Calculated properties

LiCu₂Sn (P6₃/mmc), partner: MgO(001), face: (1 0 1) / r2SCAN meta-GGA / work of adhesion to the (001) face of MgO calculated with the r²SCAN meta-GGA 0.57 J/m^2 / r2SCAN ratio of work of adhesion on MgO(001) to work of cohesion 0.26
P3121 Te(10-10) on C2/m Ga4GeO8(001) / r²SCAN+rVV10 with HSE06 band edges / valence band lineup (Te measured from Ga₄GeO₈) 3.98 eV / conduction band lineup (Te measured from Ga₄GeO₈) 0.140 eV
ThN(100)/Cu₂ZnSnS₄(100) / r²SCAN+rVV10 (remark: this method failed a lab check: work of separation) / work of separation W_sep 1.99 J/m^2
Y₂C(0001)/InGaSb₂(112) [zincblende (110)] / r²SCAN+rVV10 / closest atomic contact across the interface 2.88 Å / interfacial dipole shift -0.310 eV